First-principles data

NiPt₅ (space group P4/mmm, #123)
functional: PBEsol
remark: doubtful
magnetic moment: 0.16 μB/atom